{"compound": "dehydrated amorphous SiO₂ surface exposing strained silicon atoms and bearing 1.4 free OH groups per square nanometer", "system": "reacted HfCp2Me2 (split into C11H13Hf (on O) and CH3 (on Si)), coverage 0.69 per nm²", "method": "r²SCAN on r²SCAN+rVV10 geometries", "remark": "one small patch, and a learned potential made the glass; the surface is metastable, as it has a lower form; other products may be lower", "change in the vacuum energy level from the adsorbate-free to the adsorbate-covered surface [eV]": -0.57}
{"compound": "pristine (1̄11) facet of m-HfO₂", "system": "intact adsorbed hexafluoroacetylacetone (enol), coverage 0.76 per nm²", "method": "r²SCAN on r²SCAN+rVV10 geometries", "remark": "at best metastable, as a reacted form is lower", "change in the vacuum energy level from the adsorbate-free to the adsorbate-covered surface [eV]": -0.04}
{"compound": "dimerized Si(100) (2×1) with a monolayer of F, one on each dimer atom", "system": "reacted AlMe3 (split into C2H6AlF (with F from the slab, on F) and CH3 (on Si)), coverage 0.85 per nm²", "method": "r²SCAN on r²SCAN+rVV10 geometries", "remark": "other products may be lower", "change in the vacuum energy level from the adsorbate-free to the adsorbate-covered surface [eV]": -0.68}
{"compound": "clean α-Al₂O₃(0001)", "system": "intact adsorbed HfCl4, coverage 0.73 per nm²", "method": "r²SCAN on r²SCAN+rVV10 geometries", "remark": "at best metastable, as a reacted form is lower", "change in the vacuum energy level from the adsorbate-free to the adsorbate-covered surface [eV]": 0.52}
{"compound": "NH₂- and NH-covered beta-phase Si₃N₄(0001) (6.0 and 6.0 per nm², respectively)", "system": "intact adsorbed SiF2, coverage 0.67 per nm²", "method": "r²SCAN on r²SCAN+rVV10 geometries", "remark": "at best metastable, as a reacted form is lower", "change in the vacuum energy level from the adsorbate-free to the adsorbate-covered surface [eV]": 1.06}